{"compound": "OH-terminated amorphous SiO2 (4.1 OH nm⁻²)", "system": "MoCl5 adsorbed on a full inhibitor layer of bis(dimethylamino)dimethylsilane (bound by SiMe2(NMe2)2 + H* → SiC4H12N* + C2H7N; 2.1 per nm²), less one molecule per cell,, 1.45 nm² periodic slab model", "method": "rev-vdW-DF2//r²SCAN+rVV10", "remark": "not checked against measurements; a better pose may have been missed; one patch of a glass that a learned potential made; the reference layer relaxed to a lower form; the slab has a lower form", "energy of molecular adsorption, with negative values meaning bound [eV]": -0.68}